Compound; Space group; Case; Functional; Result
YRu2Ge2; I4/mmm; using the CaRu2Ge2 cell parameters; DFT (PBEsol); "mean density of states in a window of roughly ±0.2 eV centred on EF 0.575 states/eV per atom; free-carrier plasma energy averaged over all directions 4.320 eV; basal-plane Drude plasma energy ħω_p 3.720 eV; c-axis unscreened plasma energy 5.319 eV; ρ0λ averaged over transport directions 13.33 10⁻¹⁶ Ω m²; ρλ perpendicular to the c-axis 16.42 10⁻¹⁶ Ω m²"
ordered Zr0.5Ti0.5Te2; C2/m; uniaxial strain ∥ [100]: +2.4%, transverse dimensions constant; HSE06+D3(BJ); mean density of states in a window of roughly ±0.2 eV centred on EF 0.222 states/eV per atom